Density: calculated and measured

### K2EuSiSe5 (P21/c)
| source | value | notes |
|---|---|---|
| measured | 4.236 g/cm³ | monoclinic, 171 K, calculated from X-ray cell |
| r2SCAN+rVV10 | 4.33 g/cm³ | calculated |

### CuHAsO4·H2O (P-1)
| source | value | notes |
|---|---|---|
| measured | 3.71 g/cm³ | geminite, single crystal, calculated from X-ray cell |
| measured | 3.65 g/cm³ | - |
| measured | 3.7 g/cm³ | geminite, single crystal, measured specific gravity |
| r2SCAN+rVV10 | 3.73 g/cm³ | calculated |
| r2SCAN+U+rVV10 | 3.73 g/cm³ | calculated |

### TeBr4 (C2/c)
| source | value | notes |
|---|---|---|
| measured | 4.3 g/cm³ | given as specific gravity |
| measured | 4.31 g/cm³ | monoclinic, 288 K |
| measured | 4.33 g/cm³ | monoclinic, single crystal, X-ray density, X-ray diffraction |
| r2SCAN+rVV10 | 4.45 g/cm³ | calculated |

### YMnO3 (P63cm)
| source | value | notes |
|---|---|---|
| measured | 5.14 g/cm³ | hexagonal, single crystal |
| PBEsol | 5.28 g/cm³ | calculated |
| r2SCAN+U | 5.12 g/cm³ | calculated |
| r2SCAN | 5.16 g/cm³ | calculated |

### helvite (Be3Mn4Si3O12S)
| source | value | notes |
|---|---|---|
| measured | 3.25 g/cm³ | helvine, calculated from X-ray cell |
| measured | 3.23 g/cm³ | helvine, calculated from X-ray cell |
| measured | 3.32 g/cm³ | helvite |
| measured | 3.3 g/cm³ | helvite |
| r2SCAN+U | 3.23 g/cm³ | calculated |

### SrBi2Ta2O9 (Cmc21)
| source | value | notes |
|---|---|---|
| measured | 8.801 g/cm³ | from XRD lattice parameters |
| measured | 8.785 g/cm³ | orthorhombic layered perovskite, theoretical density from lattice constants |
| r2SCAN+rVV10 | 7.35 g/cm³ | calculated |

### HgH2PO4 (P21/c)
| source | value | notes |
|---|---|---|
| measured | 4.7 g/cm³ | single crystal |
| r2SCAN+rVV10 | 5.08 g/cm³ | calculated |
| HSE06+D3 | 4.84 g/cm³ | calculated |

### Li8PuO6 (R-3)
| source | value | notes |
|---|---|---|
| measured | 4.42 g/cm³ | hexagonal |
| r2SCAN+U | 4.57 g/cm³ | calculated |
| r2SCAN | 4.59 g/cm³ | calculated |